We ran a mean-field microkinetic model on optB88-vdW//rev-vdW-DF2 (worse than guessing on published processes) on thermal atomic layer deposition of copper on the Cu(111) surface using [Cu(iPr-amd)]2 followed by N₂H₄ (doses: 10 Pa for 2 s then 100 Pa for 10 s, with 5 s purges, iPr-amd: N,N'-diisopropylacetamidinate) (remark: this model missed its lab check; the precursor already loosens a ligand as it lands; the model has no sink for the precursor's carbon, so any that stays limits growth; unlimited, CVD-like growth from an endless supply of gas) and found that its net Cu growth per cycle (100 °C) is 13 atoms/nm², its net Cu growth per cycle (200 °C) is 420 atoms/nm² and its net Cu growth per cycle (300 °C) is 8400 atoms/nm².